Simulation summary

## Hf5Si3N (P63/mcm), V substituting for Hf (8-fold site), 1 in 20
PBE results
lattice constant a: 7.798 Å
unit-cell parameter c: 5.501 Å
mean distance between the dopant and its 8 nearest neighbours: 2.653 Å
volume change per atom: -1.503 %

## HfSnS4 (No. 12), freestanding sheet, 1-layer slab
LDA results
remark: doubtful: it includes the strain energy of another functional's geometry
enthalpy of formation: -1.0 eV/atom

## GdYGe2 (Amm2)
PET-OMat-S (machine-learned potential) results
average volume per atom: 23 Å3/atom

## AlB2-type TiB2 (P6/mmm), W substituting for Ti, 1 in 8
PBEsol results
DOS within ~0.4 eV of EF: 0.202 states/eV per atom

## Hf3Si3N8 (No. 44)
PBEsol results
density: 7.802 g/cc
mean nearest-neighbour (NN) spacing: 1.871 Å
lattice constant a: 5.707 Å
b-axis length: 6.184 Å
unit-cell parameter c: 8.825 Å
mean interatomic distance between hafnium and its 4 nearest neighbouring atoms: 2.106 Å

## Janus SnSSe, freestanding sheet, thickness of 4 layers
HSE06@PBE results
theoretical direct band gap: 1.490 eV

## Al2CS (11-20) surface (No. 160), 5.2 Å thick film
PBE results
remark: doubtful: the gap is so narrow that the bands may be crossed or inverted
theoretical band gap: 0.1 eV

## β-gallium oxide (001) surface, 16.9 Å thick film
r2SCAN results
conduction band minimum below the vacuum level: 5.3 eV
measured: Ga2O3 (C2/m): electron affinity = 4 eV

## A15 Nb3Pt (Pm-3n), neutral Pt-on-Nb antisite, 32-atom cell, Nb-rich
SevenNet-0 (machine-learned potential) results
formation enthalpy: 1.1 eV

## graphite (C) (P63/mmc), sheet, 3 layers
rev-vdW-DF2 results
cleavage energy Ecl: 0.4 J m-2

## PdIn (No. 123), neutral point defect V_In, +1% biaxial (001) strain, 32-atom supercell, In-rich conditions
PET-OMAD-S (machine-learned potential) results
formation enthalpy: 1.4 eV

## scheelite-type rubidium pertechnetate (001) surface, 9.8 Å thick film
PBEsol results
E_vac − E_VBM: 7.5 eV

## η-AuSn4 (110) surface (No. 68), 11.5 Å thick film
r2SCAN+rVV10 results
remark: doubtful
DOS within ~0.2 eV of EF: 0.390 states/eV per atom

## CsCNS (100) surface (No. 62), 8.2 Å thick film
PET-OMAD-S+D3(BJ) (machine-learned potential) results
specific surface energy: 0.2 J m-2

## NaTl (Fd-3m), (001) surface, 5.6 Å film
PBEsol results
remark: doubtful
DOS within ~0.2 eV of EF: 0.754 states/eV per atom

## Sn2AsBr (No. 31)
r2SCAN+rVV10 results
theoretical direct band gap: 0.941 eV

## Lu3Sc5Te (No. 189)
SevenNet-0 (machine-learned potential) results
θD from elastic constants: 165.7 K

## ordered In0.75Ga0.25P0.5As0.5 (No. 160), point defect Se_As (next to 3 Ga and 1 In), substitution level 1/8
r2SCAN results
ΔE_sub: 0.3 eV

## wurtzite aluminum phosphide (No. 186)
PBEsol results
theoretical width of the largest electronic gap close to EF: 1.817 eV
theoretical E_LUMO − E_HOMO: 1.817 eV
measured: AlP (zincblende, F-43m): band gap = 2.45 eV (298 K, indirect)

## galena (PbS) (Fm-3m)
r2SCAN results
longitudinal acoustic velocity (polycrystalline average): 3.656 km s⁻¹
transverse wave speed cT in a polycrystalline solid: 2.061 km s⁻¹
θD from elastic constants: 228.3 K
measured: longitudinal speed of sound = 3450 m/s (300 K, ultrasonic pulse-echo), transverse speed of sound = 1900 m/s (300 K, ultrasonic pulse-echo), Debye temperature = 227 K (200 K, calorimetric)

## ordered InTe0.5Se0.5 (No. 160), freestanding sheet, 1-layer slab
LDA results
CBM effective mass: 0.16 m0

## NaNbCl6 (P21/c), sheet, 1 layer
PBE results
theoretical band gap: 2.2 eV

## Sr2HfSiO6 (No. 225)
r2SCAN+D3(BJ) results
theoretical direct band gap: 4.914 eV

## KNaSb2O6 (R3)
r2SCAN+D3(BJ) results
remark: doubtful
hole effective mass (harmonic mean over directions): 4.353 m0